First-principles data

formula, case, method, remark, result
Si vacancy near the SiO₂/Si(111) interface, "0.7 Å into Si from interface 2, site bonded to 1 O and 3 Si", TASK, one site in one model; not converged with the cell's size; the same calculation in HSE06 missed its lab check, transition level above valence band of Si (0/-1) 0.73 eV
O vacancy with added 2 H near the interface of HfO2/SiO2 on Si(001), "in amorphous SiO₂, 0.1 Å from interface 1, where the upper (001) face of Si meets SiO₂", TASK, one site in one model; a metastable level in HSE06; the passivant doesn't stay bonded at the defect; the same calculation in HSE06 missed its lab check, transition level above valence band of Si (+2/+1) 0.17 eV
S atom substituting the N of an N dangling bond with two Si back-bonds near the interface of Si₃N₄ with Si(001), "a-Si₃N₄ side of interface 1, d = 0.4 Å", hybrid DFT (HSE06), one site in one model; one charge is only metastable; the glass itself may hold the carrier; its depth differs with its charge; this method missed its lab check, transition level above valence band of Si (+2/0) -0.96 eV
Si vacancy with added 2 H near the interface of HfO₂ on Si(001), "d = 3.1 Å into Si, interface 1: upper Si(001)/HfO₂", DFT (r2SCAN), one site in one model; one charge is only metastable; the passivant doesn't stay bonded at the defect; includes a wider rearrangement of the stack; its depth differs with its charge; the same calculation in HSE06 missed its lab check, transition level above valence band of Si (+3/+2) 0.88 eV; transition level above valence band of Si (+2/+1) -1.05 eV
V_O–2F complex near the Si₄O₅N₂/Si(001) interface, at a depth of 0.6 Å in the Si from interface 2, HISS, one site in one model; a nearby site is lower; a lower state of another sort isn't counted; the same calculation in HSE06 missed its lab check, transition level above valence band of Si (+2/0) 0.00 eV
Si vacancy near the Si₂N₂O/Si(001) interface, "depth 2.3 Å in Si (interface 1), site coordinated by 4 Si", HISS, one site in one model; a nearby site is lower; a lower state of another sort isn't counted; includes a wider rearrangement of the stack; not converged with the cell's size; the same calculation in HSE06 missed its lab check, transition level above valence band of Si (+2/+1) 0.15 eV
an O vacancy near the interface of Al2O3 on Si(001), "5.3 Å into the amorphous Al2O3 from interface 2, the lower (001) face of Si against Al2O3, at a site bonded to 3 Al", DFT (r2SCAN), one site in one model; a metastable level in HSE06; the same calculation in HSE06 missed its lab check, transition level above valence band of Si (+1/0) 0.10 eV